Relaxed structures from a DFT study of In on Hf's site near the interface of amorphous HfO2 on amorphous In3GaZn2O8

They can include metastable forms and reference structures, such as a clean host or a free molecule. Learned potentials proposed many of the starting structures, and made any amorphous part.

A periodic cell (Ga20Hf79In61O320Zn40, charge -1), relaxed in HSE06:
520
Lattice="11 11 0 -11 11 0 0 0 26.6804" pbc="T T T"
O 4.314 5.785 0.345
In 1.702 9.252 0.266
O 4.321 16.785 0.325
In 1.698 20.235 0.256
O -5.976 11.034 0.543
O 5.032 11.036 0.54
O -7.54 8.289 0.721
O 3.454 8.291 0.733
Ga 0.836 4.073 0.751
Ga 0.839 15.067 0.764
O -0.491 5.392 0.923
O -0.499 16.383 0.903
In -1.353 1.818 0.952
In -1.37 12.817 0.96
O 0.393 7.791 1.125
Zn -5.951 12.893 1.107
Zn 5.051 12.892 1.108
O 0.383 18.789 1.12
O -3.978 5.311 1.428
Zn -4.106 7.403 1.423
Zn 6.903 7.393 1.415
O -3.98 16.313 1.44
O -3.584 9.64 1.475
O 7.422 9.668 1.471
O -2.15 7.345 1.576
O -2.148 18.357 1.614
In -1.398 9.391 1.795
In -1.395 20.397 1.792
O 0.597 2.584 1.91
O 0.693 10.218 1.908
In -9.097 11.939 1.921
O 0.606 13.596 1.942
O 0.694 21.217 1.896
O 1.929 5.061 1.978
In -6.162 9.52 1.96
In 4.853 9.516 1.956
In 1.898 11.944 1.954
O 1.934 16.07 1.97
In 3.648 6.532 2.123
In 3.649 17.531 2.106
Zn -3.798 11.417 2.242
Zn 7.209 11.424 2.271
In -2.109 16.265 2.35
In -2.113 5.268 2.353
Ga 0.718 6.457 2.4
O -7.45 13.157 2.439
O 3.556 13.155 2.446
Zn -5.079 15.134 2.435
Zn 5.925 15.135 2.435
Ga 0.719 17.463 2.394
O -1.777 11.404 2.485
O 9.229 11.413 2.484
O -4.57 13.288 2.514
O 6.437 13.29 2.516
O -1.831 3.211 2.777
O -5.635 7.629 2.762
O 5.37 7.627 2.767
O -1.837 14.203 2.773
O -7.896 10.413 2.93
O 3.109 10.407 2.932
Zn 3.014 3.821 3.277
O 2.098 7.354 3.277
Zn 3.017 14.823 3.277
O 2.103 18.363 3.264
O 4.597 16.042 3.443
O 4.597 5.037 3.453
O -5.235 10.714 3.539
O 5.767 10.711 3.545
O -0.519 5.973 3.66
In 1.519 9.251 3.694
O -0.508 16.96 3.654
In 1.515 20.256 3.689
Zn -6.795 11.847 3.847
O -0.759 9.099 3.887
Zn 4.208 11.842 3.852
O -0.753 20.105 3.888
In -0.004 3.355 4.003
Zn -3.25 13.429 3.966
Zn 7.756 13.438 3.972
In -0.002 14.355 4.005
O -3.117 5.63 4.244
O -3.106 16.63 4.246
O 0.643 1.288 4.317
O 0.648 12.277 4.316
In -1.075 11.119 4.522
In 9.925 11.123 4.522
In -5.249 6.584 4.662
In 5.757 6.582 4.663
In -1.786 7.391 4.667
In -1.781 18.39 4.653
O 1.841 3.989 4.767
O 1.846 14.987 4.767
O -3.742 8.103 4.872
O 7.264 8.101 4.876
O -3.004 11.681 4.952
O 7.995 11.684 4.951
In -4.386 9.946 5.313
In 6.615 9.942 5.318
O -7.545 12.315 5.508
O 3.455 12.311 5.511
O -1.204 3.683 5.643
O -1.2 14.676 5.644
O 3.814 6.907 5.675
O -9.177 9.3 5.74
O 1.823 9.296 5.745
O -3.939 14.097 5.683
O 7.058 14.098 5.689
O 3.811 17.909 5.672
Ga -2.917 4.657 5.855
Ga -2.912 15.653 5.853
In 2.592 5.26 6.221
In 2.593 16.259 6.221
O -6.281 9.71 6.315
O 4.72 9.708 6.32
In -9.488 12.106 6.254
In 1.512 12.102 6.256
O -4.694 5.52 6.354
O -4.69 16.516 6.353
Ga -7.671 8.472 6.51
Ga 3.331 8.469 6.513
O -0.373 11.015 6.533
O 10.628 11.016 6.531
O -1.112 18.9 6.541
O -1.118 7.906 6.55
Ga -6.758 11.404 6.915
Ga 4.243 11.402 6.919
Zn -5.498 14.598 6.874
Zn 5.5 14.597 6.882
Zn 0.293 9.156 6.977
In -3.389 12.425 6.955
In 7.609 12.425 6.959
Zn 0.292 20.156 6.972
O -3.588 10.361 7.203
O 7.413 10.361 7.205
O -5.449 12.574 7.4
O 5.55 12.573 7.404
O 3.828 4.261 7.495
O -2.198 5.297 7.459
O 1.011 5.499 7.485
O 3.828 15.265 7.499
O -2.196 16.293 7.457
O 1.011 16.496 7.484
In -0.434 3.959 7.664
In -0.433 14.957 7.666
O 0.838 2.235 7.918
Ga -1.863 7.029 7.942
O -8.28 11.274 7.912
O 2.72 11.272 7.914
O 0.838 13.233 7.92
Ga -1.855 18.027 7.936
O -1.931 2.302 8.069
O -1.932 13.301 8.071
Zn -4.647 6.052 8.173
O 2.807 8.102 8.246
Zn -4.634 17.048 8.173
O 2.805 19.104 8.242
In -0.709 11.568 8.571
In 10.292 11.568 8.569
O -3.471 7.548 8.739
O 7.537 7.544 8.737
O -4.67 15.077 8.811
O 6.326 15.082 8.813
O 0.465 9.752 8.864
O 0.464 20.752 8.86
Zn 1.466 6.71 8.977
Zn 1.469 17.711 8.973
In 7.023 9.645 9.086
In -3.977 9.654 9.087
O -0.599 7.008 9.286
O -0.591 18.006 9.282
Zn -5.582 12.319 9.416
Zn 5.417 12.318 9.422
Zn -8.878 12.921 9.358
Zn 2.122 12.92 9.359
In 4.301 4.461 9.541
In -8.396 9.774 9.528
In 2.604 9.774 9.527
In 4.297 15.462 9.549
O -5.988 10.388 9.573
O 5.011 10.386 9.572
In -2.984 3.355 9.748
O -1.973 10.035 9.733
O 9.026 10.036 9.731
O -3.715 12.252 9.728
O 7.285 12.256 9.726
O -0.971 4.224 9.789
O -5.741 6.416 9.831
O 5.266 6.412 9.828
In -2.983 14.352 9.751
O -0.971 15.224 9.79
O -7.022 13.451 9.885
O 3.976 13.45 9.886
O 2.655 5.645 10.245
O 2.65 16.648 10.246
Ga -0.507 8.79 10.258
Ga -0.505 19.79 10.255
O -0.582 1.188 10.52
O -0.584 12.191 10.522
O 1.315 8.022 10.707
O -8.693 11.437 10.739
O 2.307 11.437 10.741
O 1.321 19.031 10.708
Ga -1.206 5.894 10.776
Ga -1.205 16.894 10.774
In -4.003 7.047 10.986
In 6.998 7.04 10.998
In 3.769 7.17 11.128
In 3.764 18.172 11.138
O 1.642 2.956 11.18
O -2.996 5.262 11.161
O -4.359 9.066 11.157
O 6.631 9.056 11.151
In 8.515 11.575 11.248
O 1.642 13.957 11.182
O -2.994 16.258 11.167
O -1.843 7.654 11.322
In -2.486 11.576 11.253
O -1.837 18.655 11.312
O -7.429 9.141 11.534
O 3.563 9.136 11.53
Ga -5.84 10.124 11.539
Ga 5.155 10.12 11.537
In -0.395 3.019 11.582
In -0.396 14.021 11.586
O -2.49 2.699 11.767
O -2.492 13.7 11.771
Zn -10.248 11.378 11.851
Zn 0.751 11.378 11.852
In -7.442 12.913 11.92
In 3.552 12.915 11.922
O 4.038 4.059 12.11
In 2.026 4.773 12.105
O -0.204 9.68 12.079
O 4.038 15.064 12.103
In 2.023 15.776 12.107
O -0.206 20.68 12.081
O -0.131 5.223 12.163
O -5.58 11.879 12.219
O 5.415 11.881 12.21
O -0.134 16.223 12.165
O -5.596 6.749 12.541
O 5.389 6.739 12.54
In 1.316 8.316 12.78
In 1.313 19.316 12.783
Zn -2.951 4.208 12.904
Zn -2.954 15.206 12.914
O -2.94 10.696 13.029
O 8.05 10.685 13.017
In -1.883 8.793 13.08
In -1.887 19.788 13.073
O -0.171 1.515 13.159
O 2.587 6.586 13.165
O -0.174 12.513 13.159
O 2.599 17.592 13.15
Ga 4.968 5.087 13.275
Ga 4.97 16.095 13.265
O -8.379 12.011 13.561
O 2.615 12.009 13.564
O -5.79 9.859 13.674
O 5.204 9.858 13.657
O -4.614 15.087 13.8
O 6.392 15.1 13.789
O -0.306 7.487 13.853
O 1.226 14.929 13.948
O -0.309 18.484 13.854
O 1.234 3.932 13.95
Zn -5.126 8.049 13.979
Zn 5.872 8.049 13.971
O -3.277 18.686 14.033
O -3.268 7.736 14.094
Hf -4.638 11.421 14.22
Hf 6.357 11.426 14.202
Zn -7.62 10.375 14.331
Zn 3.376 10.371 14.333
O -1.8 4.593 14.414
Hf -0.027 5.578 14.37
O -1.809 15.596 14.428
Hf -0.034 16.575 14.378
O -8.759 8.773 14.635
O 2.234 8.772 14.639
Hf 1.201 2.031 14.692
Zn -1.212 11.745 14.704
Zn 9.797 11.741 14.71
Hf 1.19 13.032 14.696
O 4.318 5.306 15.009
O 4.321 16.309 14.999
O -5.785 12.929 15.104
O 5.212 12.941 15.082
Hf 3.131 7.002 15.338
Hf 3.135 18.006 15.34
O -10.492 10.963 15.384
O 0.494 10.961 15.394
O -2.925 11.467 15.393
O 8.072 11.471 15.375
Zn -2.706 6.728 15.577
Zn -2.712 17.719 15.55
O -0.547 2.447 15.666
O -6.101 7.983 15.67
O 4.885 7.992 15.655
O -0.561 13.449 15.663
O 1.483 5.921 15.816
Hf -5.172 14.9 15.78
Hf 5.829 14.911 15.766
O 1.489 16.918 15.804
O -0.99 5.955 16.248
O -5.126 10.778 16.198
O 5.853 10.783 16.164
O -8.533 13.387 16.24
O 2.468 13.393 16.233
O -7.865 10.731 16.283
O 3.121 10.731 16.285
O -0.992 16.957 16.258
Hf -1.733 3.873 16.44
O -4.049 5.466 16.385
O -3.512 13.819 16.402
O 7.493 13.825 16.375
O -4.042 16.461 16.377
Hf -1.737 14.88 16.468
Hf -9.615 9.75 16.676
Hf 1.376 9.745 16.677
Hf 4.345 12.233 16.84
Hf -6.646 12.221 16.867
O 7.635 8.002 16.975
O -3.354 7.952 17.062
Hf -5.185 8.941 17.202
Hf 5.807 8.958 17.18
O 2.499 18.844 17.24
O 2.484 7.84 17.252
Hf -3.209 11.934 17.328
Hf 7.79 11.942 17.309
O -6.326 14.395 17.346
O 4.69 14.397 17.335
O -0.183 19.316 17.344
O -0.205 8.3 17.376
O 0.149 4.126 17.601
Hf 0.65 6.427 17.643
O 9.481 10.731 17.641
O 0.137 15.102 17.596
Hf 0.666 17.439 17.642
O -1.527 10.705 17.673
Hf 2.032 3.325 17.924
Hf 2.004 14.327 17.919
O -1.752 2.108 18.24
O -2.36 4.676 18.215
O -2.379 15.676 18.248
Hf -1.955 8.827 18.344
O 5.952 12.286 18.316
O -1.754 13.1 18.263
Hf -3.935 17.049 18.338
Hf -1.955 19.84 18.283
Hf -3.918 6.033 18.351
O -5.682 7.402 18.433
O 5.303 7.415 18.408
O -5.036 12.285 18.354
O -6.501 9.907 18.527
O 4.493 9.915 18.527
O -3.776 10.03 18.527
O 7.224 10.053 18.494
O -9.697 10.696 18.465
O 1.297 10.665 18.475
O 2.184 5.202 18.709
O -7.626 12.893 18.688
O 3.378 12.905 18.677
O 2.214 16.192 18.688
O 0.907 2.151 19.131
O 0.918 13.114 19.124
Hf -0.506 0.579 19.224
Hf -0.508 11.588 19.236
O 5.984 15.819 19.331
O -5.04 15.85 19.325
Hf -0.943 3.694 19.435
Hf -7.371 8.156 19.404
Hf 3.623 8.163 19.391
Hf 5.248 14.002 19.444
O -0.253 16.87 19.441
O -2.701 18.284 19.394
O -0.314 5.895 19.504
O -2.653 7.207 19.499
Hf -5.731 14.024 19.479
Hf -0.963 14.714 19.478
O 1.504 7.74 19.741
O 1.528 18.743 19.718
O -0.959 20.511 19.947
O -0.979 9.505 19.997
Hf -5.108 10.696 20.035
Hf 5.906 10.696 20.025
Hf -8.496 11.686 20.098
Hf 2.513 11.677 20.073
O 6.833 13.452 20.514
Hf 1.523 5.801 20.633
O -4.172 13.533 20.574
Hf 1.528 16.787 20.626
O -1.162 1.957 20.697
O -2.281 4.515 20.734
O 3.614 6.585 20.662
O -8.282 9.723 20.747
O 2.723 9.718 20.744
O -6.472 12.042 20.739
O 4.532 12.035 20.721
O -1.144 12.949 20.719
O 3.629 17.566 20.66
O -2.215 15.51 20.825
O -5.934 9.029 20.91
O 5.07 9.03 20.904
O 0.491 4.007 21.03
O -10.36 11.198 20.998
O 0.654 11.193 21.001
O 0.558 14.972 21.007
In -1.701 17.467 21.043
Hf -1.703 6.359 21.138
O -6.739 14.7 21.148
Hf 0.709 9.088 21.188
O 4.31 14.688 21.155
Hf 0.703 20.068 21.177
O -3.683 10.645 21.388
O 7.325 10.623 21.379
O -8.693 12.925 21.728
O 2.328 12.907 21.717
O 0.099 7.003 21.875
O 0.158 18.011 21.865
Hf 7.489 14.499 22
Hf 0.326 2.152 22.071
O -2.962 7.617 22.104
Hf 0.355 13.149 22.072
Hf -3.476 14.579 22.079
Hf 4.362 5.495 22.229
Hf 4.382 16.491 22.233
O -2.977 18.599 22.175
O -4.595 5.214 22.393
O -4.65 16.244 22.376
O 2.232 5.65 22.537
O 2.259 16.64 22.536
Hf -7.104 9.146 22.605
Hf 3.904 9.142 22.597
Hf -2.797 9.532 22.672
Hf 8.196 9.508 22.679
Hf 4.17 13.143 22.653
Hf -6.831 13.159 22.66
O 1.959 8.575 22.823
O -0.784 9.414 22.794
O 1.963 19.578 22.83
O -0.784 20.415 22.788
O -2.147 5.368 23.081
O -6.785 11.039 23.126
O 4.228 11.031 23.126
O -2.102 2.624 23.277
O -6.208 7.376 23.277
O 4.777 7.381 23.295
O -4.811 13.396 23.321
O 6.204 13.363 23.263
O -2.106 13.565 23.346
O -2.343 16.205 23.28
O 4.006 4.052 23.638
O 4.036 15.042 23.638
O 0.599 0.686 23.717
O 0.614 11.664 23.731
O 0.426 3.255 23.813
Hf -3.743 6.587 23.802
Hf 1.342 6.882 23.827
O 0.445 14.23 23.822
Hf -3.78 17.584 23.817
Hf 1.315 17.871 23.798
O -3.725 8.64 24.267
O 7.242 8.678 24.288
O -2.398 10.896 24.277
O 8.616 10.918 24.259
Hf -1.28 4.214 24.545
O -7.789 12.822 24.564
O 3.22 12.819 24.563
Hf -1.266 15.142 24.578
Hf -0.491 10.249 24.687
Hf -3.476 12.705 24.712
Hf 7.544 12.704 24.678
Hf -0.486 21.256 24.678
O -0.075 5.919 24.906
O -7.262 9.209 24.851
O 3.727 9.213 24.863
O -0.131 16.922 24.872
O -5.253 5.805 25.003
O 5.709 5.78 25.02
O -4.866 11.18 24.958
O 6.137 11.215 24.961
O 2.787 17.312 25.038
O 2.793 6.321 25.054
O 0.585 8.512 25.244
O 0.579 19.509 25.233
Hf 1.175 1.911 25.253
Hf -6.873 11.12 25.27
Hf 4.134 11.12 25.272
Hf 1.189 12.878 25.274
O -2.96 3.513 25.483
O -2.594 6.255 25.489
Hf 3.869 4.348 25.609
Hf -6.529 7.395 25.584
Hf 4.468 7.402 25.606
O -2.915 14.457 25.607
Hf 3.844 15.347 25.602
O -2.678 17.359 25.582
Hf -3.7 9.876 26.074
Hf 7.298 9.893 26.074
O -0.15 0.583 26.184
O -0.402 3.132 26.206
O -1.701 9.139 26.224
O -0.152 11.553 26.201
O -0.366 14.086 26.236
O -1.696 20.168 26.228
O 2.171 3.517 26.281
Zn -4.239 4.695 26.303
O 2.172 14.506 26.29
Zn -4.199 15.714 26.3
Hf -0.979 7.108 26.366
O -5.723 14.194 26.41
O 5.262 14.207 26.418
Hf -1.001 18.11 26.357
O -8.628 11.293 26.505
O 2.377 11.308 26.517
O -4.973 8.303 26.554
O 6.015 8.322 26.578
O 7.954 11.974 26.641
O -3.06 11.924 26.672
